Al4Sb3As (P-43m), Sb on Al's site, in the growth that favours it most by r2SCAN+rVV10 with HSE06 band edges (remark: further charges may be stable) => charge-state +2 formation energy (EF at the VB maximum) 0.36 eV, charge-state +1 formation energy (EF at the VB maximum) 0.78 eV, charge-state 0 formation energy (EF at the VB maximum) 1.64 eV
m-hafnia, Sc substitutional on Hf neighboring a Sc substitutional on Hf (Sc_Hf–Sc_Hf) by PBE0 (remark: the host may rearrange around Sc_Hf–Sc_Hf(+1); the host may rearrange around Sc_Hf(+1)) => association energy ((Sc_Hf-Sc_Hf)^{+} from Sc_Hf^{0} + Sc_Hf^{+}, > 0 is attractive) 1.41 eV
orthorhombic silicon diarsenide, Si vacancy (V_Si), Wyck. 4h, x/a = 0.19, y/b = 0.76, z/c = 0.5 by r2SCAN+rVV10 with HSE06 band edges (remark: further charges may be stable) => no-phonon line energy for hole trapping by the defect in charge state -2 0.96 eV, reorganisation energy λ for hole capture by a centre of charge -2 0.10 eV, average phonon energy ⟨ħω⟩ for hole trapping at a defect of charge -2 29 meV, lower-bound Huang-Rhys factor for capture of a hole by the defect with charge -2 3.5, classical activation barrier to radiationless hole capture at a centre of charge -2 1.87 eV, peak emission energy Eem for hole capture at charge -2 (if radiative) 0.86 eV
CrSbSe4 (C2/m, No. 12) by r2SCAN+rVV10 => monolayer thickness between outermost atomic centers 3.10 angstrom, centre-to-centre layer separation in the crystal 5.97 angstrom, distance of closest approach between atoms of different layers 3.61 angstrom
Pb2Ti3O8 (C2/m), Pb migration by the vacancy mechanism, charge: 2, path: the easiest by r2SCAN+rVV10 on a learned potential's paths => E_mig 1.03 eV
pyrite-type lead dioxide, O vacancy diffusion, path: the easiest by r2SCAN on a learned potential's paths => E_mig 0.35 eV
niobium trisulfide-I, P substitutional on S (P_S), 2i position, fractional coordinates 0.04, 0.13, 0.84 by DD-RSH-CAM => charge-state transition level (+/0) referenced to the VBM 0.47 eV, charge-state transition level (+/0) under the CBM 0.63 eV, charge-state transition level (0/-) referenced to the VBM 0.92 eV, charge-state transition level (0/-) under the CBM 0.18 eV
Si, Al migration by the interstitial mechanism, diamond-cubic, charge +1 by RPA+ on HSE06's orbitals (remark: The program warned of gap_may_close) => Em (at least along [1 0 -1]) 1.22 eV
LaPdIn2 (Cmcm, No. 63), neutral In vacancy (V_In), μ_In at the In-rich limit by r2SCAN => unrelaxed defect formation energy 1.77 eV, change in net magnetic moment 0.0 μ_B
Al6Ge5 (R-3c), Sb on Ge's site, site 12c at 0 0 0.14, in the growth that favours it most by r2SCAN with HSE06 band edges => charge-state +1 formation energy (EF at the VB maximum) 0.11 eV, charge-state 0 formation energy (EF at the VB maximum) 0.93 eV
molybdite (molybdenum(VI) oxide), Cl substitutional on O (Cl_O), multiplicity 4, Wyckoff letter c, fractional position 0.23, 0.25, 0.03 by r2SCAN+rVV10 with HSE06 band edges (remark: further charges may be stable) => charge-state transition level (+/0) referenced to the VBM 2.13 eV, charge-state transition level (+/0) under the CBM 1.15 eV
Cd2Zn2TeSe3 (C2), (101) surface, ending in ZnSe over Cd2TeSe by r2SCAN+rVV10 => perpendicular relaxation of the outermost zinc atoms away from the slab's central plane -0.53 angstrom, perpendicular relaxation of the outermost selenium atoms away from the slab's central plane 0.13 angstrom
AgMg2InSe4 (I-42m, No. 121), Sr substitutional on Ag (Sr_Ag) by HSE06 => charge-state transition level (+/0) referenced to the VBM 2.18 eV, charge-state transition level (+/0) under the CBM 0.04 eV
wurtzite AlN (P63mc), Sc on Al's site by PBE0 (remark: at or just beyond a band edge in HSE06) => charge-state transition level (0/-) referenced to the VBM 6.12 eV, charge-state transition level (0/-) under the CBM 0.21 eV
AgBi3S5 (C2/m) by r2SCAN => closest Ag–S contact distance 2.55 angstrom, closest Bi–S contact distance 2.59 angstrom
SrSc2O4 (Pnma), Fe on Sc's site, site 4c at 0.07 0.25 0.39, in the growth that favours it most by r2SCAN with HSE06 band edges (remark: further charges may be stable) => ΔHf (EF = E_VBM + Eg/2) 0.64 eV
CaAgP (P-62m), P vacancy, site 1a at 0 0 0, in the growth that favours it most by r2SCAN with HSE06 band edges => charge-state +2 formation energy (EF at the VB maximum) 2.05 eV, charge-state +1 formation energy (EF at the VB maximum) 1.20 eV, charge-state 0 formation energy (EF at the VB maximum) 1.34 eV
manganese tetraboride (101) surface (Pnnm, No. 58), outermost layer B, subsurface B and Mn by r2SCAN => perpendicular relaxation of the outermost boron atoms away from the slab's central plane -0.09 angstrom
Sc6S5 (C2/m), (10-1) surface, ending in Sc6S5 over Sc6S5 by r2SCAN => perpendicular relaxation of the outermost sulfur atoms away from the slab's central plane 0.19 angstrom
C-type yttria, Y vacancy neighboring a F substitutional on O (V_Y–F_O) by HSE06 (remark: the host may rearrange around F_O–v_Y(+2); shallow levels aren't counted) => upper limit of the stable charge-state range 2 e
BiMnGeO5 (110) surface (C2/c, No. 15), outermost layer O, subsurface GeO, from the bulk band edges by r2SCAN+U => VBM depth below vacuum 6.74 eV
HgCdTe2 (110) surface (Pmn21, No. 31), outermost layer HgCdTe2, subsurface HgCdTe2, from the bulk band edges by HSE06 => VBM depth below vacuum 5.47 eV
Na8Ga2O7 (P21/c, No. 14), F substitutional on O (F_O), Wyckoff 4e, fractional coordinates (0.04, 0.65, 0.61), defect formation energy minimized over allowed chemical potentials by r2SCAN with HSE06 band edges (remark: further charges may be stable) => charge-state +1 formation energy (EF at the VB maximum) -2.03 eV, charge-state -1 formation energy (EF at the VB maximum) 4.90 eV
MoSTe (P63/mmc, No. 194), random solid solution by HSE06 => calculated fundamental gap including spin–orbit effects 1.32 eV, calculated smallest direct band-gap energy Eg,dir 1.75 eV, calculated bowing parameter b of the energy gap 0.14 eV